Calculated properties

formula & symmetry & system & theory & remark & result \\
\hline
WTiSi$_2$C$_4$ & No. 156 & P3m1 order with 30% unlike pairs & MS-B86bl & doubtful: the average over energy may be far from the value at the Fermi level itself, and can even change the other way & DOS within ~0.4 eV of E$_F$ 0.313 states/eV per atom \\
BaYSi$_4$ & No. 191 & - & rSCAN & - & DOS within ~0.4 eV of E$_F$ 0.444 states/eV per atom \\
RhCo$_2$Ni$_8$ & No. 12 & - & MS-B86bl & - & DOS within ~0.4 eV of E$_F$ 1.008 states/eV per atom; spin polarization ratio near the Fermi energy -60.94 %; max. atomic spin moment m$_s$ 1.859 μB \\
La$_6$Sn$_3$Se$_2$ & No. 139 & - & hybrid DFT (HSE06) & - & DOS within ~0.4 eV of E$_F$ 0.448 states/eV per atom \\
La2Pt8NiPd & P6/mmm & - & DFT-PBEsol & - & DOS within ~0.4 eV of E$_F$ 0.724 states/eV per atom; shear modulus (VRH average) 81.08 GPa; VRH Young's modulus 213.7 GPa; maximum zone-centre vibrational frequency of the computational cell 300.7 cm⁻¹; E − E(P-6m2 ordering) -15.49 meV atom⁻¹; ν$_{VRH}$ 0.318 \\
ZnAuAg$_3$ & No. 8 & Cm order with 56% unlike pairs & N12 & - & DOS within ~0.4 eV of E$_F$ 0.270 states/eV per atom \\
Ge$_5$Si$_{10}$C & No. 156 & - & DFT (r2SCAN) & - & DOS within ~0.4 eV of E$_F$ 0.055 states/eV per atom \\
Al$_3$B$_3$N$_4$As$_2$ & No. 156 & -1.5% biaxial strain in the (0001) plane & rSCAN & - & DOS within ~0.4 eV of E$_F$ 0.093 states/eV per atom \\
YCu$_2$P$_2$Te$_2$O$_4$ & No. 139 & - & HSE06+D3(BJ) & - & DOS within ~0.4 eV of E$_F$ 0.179 states/eV per atom \\
Pt2Ni3CuAl6 & Amm2 & - & MS-B86bl & - & DOS within ~0.4 eV of E$_F$ 0.328 states/eV per atom \\
InAu2Al2P5 & C2221 & on the lattice of InGa2Al2P5 & optPBE-vdW & - & DOS within ~0.4 eV of E$_F$ 0.407 states/eV per atom \\
Sc$_5$MnPd$_4$ & No. 123 & spins ferromagnetic & WC & - & DOS within ~0.4 eV of E$_F$ 0.798 states/eV per atom; spin polarization ratio near the Fermi energy -26.11 % \\
Cu$_6$ZnO$_8$ & No. 225 & -1.5% uniaxial strain along [111] & DFT (LDA) & - & DOS within ~0.4 eV of E$_F$ 0.471 states/eV per atom \\
C12H12Cl4AuN2 & P-1 & - & N12 & doubtful: a missing or small moment may come from starting with too little spin, or none & DOS within ~0.4 eV of E$_F$ 0.119 states/eV per atom \\
CoPd3Au2Sn8 & Pm & - & DFT (LDA) & - & DOS within ~0.4 eV of E$_F$ 0.418 states/eV per atom \\
ZrNi$_8$ & No. 139 & spins ferromagnetic & DFT (r2SCAN) & - & DOS within ~0.4 eV of E$_F$ 0.964 states/eV per atom; spin polarization ratio near the Fermi energy -62.88 %; max. atomic spin moment m$_s$ 0.507 μB \\
MgSiB4 & Cmmm & - & DFT (r2SCAN) & - & DOS within ~0.4 eV of E$_F$ 0.140 states/eV per atom; E − E(P6/mmm ordering) -11.19 meV atom⁻¹ \\
ScAu$_2$O$_4$ & No. 88 & on the lattice of ScCu2O4 & DFT (r2SCAN) & - & DOS within ~0.4 eV of E$_F$ 0.456 states/eV per atom \\
Ga5Al2N5Sb2 & R3m & - & DFT-PBEsol & - & DOS within ~0.4 eV of E$_F$ 0.129 states/eV per atom \\
Ta$_2$MoSi$_2$C$_5$ & No. 156 & P3m1 order with 21% unlike pairs & DFT-PBEsol & - & DOS within ~0.4 eV of E$_F$ 0.408 states/eV per atom; E − E(P3m1 order, 43% unlike pairs) -23.95 meV atom⁻¹ \\
PtV$_2$Se$_6$ & No. 12 & spins ferromagnetic & rev-vdW-DF2 & - & DOS within ~0.4 eV of E$_F$ 0.574 states/eV per atom; spin polarization ratio near the Fermi energy -6.76 %; max. atomic spin moment m$_s$ 0.486 μB \\
Zr$_3$TaC$_2$ & No. 6 & - & DFT-PBEsol & - & DOS within ~0.4 eV of E$_F$ 0.754 states/eV per atom \\
Cu$_2$CrSiSe$_4$ & No. 31 & +3.6% biaxial strain in the (100) plane & DFT-PBEsol & - & DOS within ~0.4 eV of E$_F$ 0.406 states/eV per atom; spin polarization ratio near the Fermi energy 94.92 %; max. atomic spin moment m$_s$ 3.354 μB; strain energy per atom 15.63 meV atom⁻¹; average in-plane stress (σ$_{xx}$ + σ$_{yy}$)/2 (tensile > 0) 3.350 GPa \\
TaNbCN & Cm & - & BLYP & - & DOS within ~0.4 eV of E$_F$ 0.316 states/eV per atom \\